When Ti6Al2O (#225) is calculated with MS-B86bl, the formation energy from the elements is -0.82 eV atom⁻¹.
When CoPdGeSi3 (#160) is calculated with r²SCAN, the formation energy from the elements is -0.24 eV atom⁻¹.